{"compound": "zinc-blende GaN", "space_group": "F-43m, cubic", "method": "GW (G₀W₀@LDA)", "theoretical smallest direct gap [eV]": 2.747, "experiment": "band gap 3.28 eV (zincblende, 0 K)"}
{"compound": "ordered In0.5Ga0.5S", "system": "free-standing 2D crystal, ε = +1% along the shortest lattice translation, zero transverse strain", "method": "DFT-PBEsol", "mean electron effective mass [electron masses]": 0.24}
{"compound": "monoclinic LaYSc2O6", "space_group": "Cm, monoclinic", "system": "under uniaxial strain of +2.25% in the [100] direction, other dimensions fixed", "method": "DFT-PBEsol", "mean electron effective mass [electron masses]": 1.47}
{"compound": "TiTaRu2", "space_group": "P4/mmm", "system": "+1% biaxial strain in the (001) plane", "method": "DFT-PBE", "theoretical band gap [eV]": 0.00}
{"compound": "monoclinic In6AlAs5Sb2", "space_group": "Cm, monoclinic", "method": "DFT-PBEsol", "volume [Å³ per atom]": 29.1}
{"compound": "rhombohedral Zr4NbN5", "space_group": "R-3m, rhombohedral", "method": "DFT-r2SCAN", "volume [Å³ per atom]": 11.8}
{"compound": "CrOI", "system": "free-standing 2D crystal", "method": "DFT-r2SCAN", "remark": "not the ground state; without LO-TO splitting", "highest zone-center phonon frequency [cm⁻¹]": 574}
{"compound": "PbZrO3", "space_group": "Amm2", "method": "DFT-PBE", "formation energy [eV per atom]": -2.48}
{"compound": "hexagonal SrHg2", "space_group": "P6/mmm, hexagonal", "method": "DFT-r2SCAN", "elastic constant C33 [GPa]": 36.07, "elastic constant C44 [GPa]": 13.17, "Poisson's ratio (Hill average)": 0.315, "longitudinal speed of sound in a polycrystal [km/s]": 2.477, "transverse speed of sound in a polycrystal [km/s]": 1.288, "elastic Debye temperature [K]": 139.9}
{"compound": "WSTe", "system": "free-standing 2D crystal", "method": "WC", "theoretical band gap [eV]": 1.32}
{"compound": "trigonal ordered Cd0.5Zn0.5S", "space_group": "P3m1, trigonal", "system": "+2% biaxial strain parallel to (0001), zero out-of-plane strain", "method": "HSE06@PBE", "theoretical band gap [eV]": 2.36}
{"compound": "hexagonal NiAg", "space_group": "P-6m2, hexagonal", "method": "DFT-PBE", "volume [Å³ per atom]": 14.4}
{"compound": "orthorhombic TiV", "space_group": "Cmmm, orthorhombic", "system": "lattice parameters set to TiNb values", "method": "DFT-PBE", "lowest optical phonon at the zone centre (negative if imaginary) [cm⁻¹]": -72.40}
{"compound": "CrNbO4", "space_group": "I-4m2", "system": "+0.5% biaxial strain in the (110) plane", "method": "LDA+U", "largest spin moment on one atom [μB]": 2.958}
{"compound": "tetragonal Ba2PbHfO6", "space_group": "P4/mmm, tetragonal", "method": "SevenNet-0+D3(BJ) (machine-learned potential)", "bulk modulus [GPa]": 131}
{"compound": "monoclinic SnMgSiGeN4", "space_group": "Cm, monoclinic", "system": "+2% biaxial strain parallel to (001), zero out-of-plane strain", "method": "DFT-PBEsol", "mean electron effective mass [electron masses]": 0.59}